Computed values

PET-OMat-S (machine-learned potential) gives tetragonal RuIr2MnV2 [No. 107] (remark: doubtful: the cell and its end members may not have kept one structure) a mixing energy relative to V2MnRu3 and V2MnIr3 in the P4/mmm structure of -7.236 meV atom⁻¹.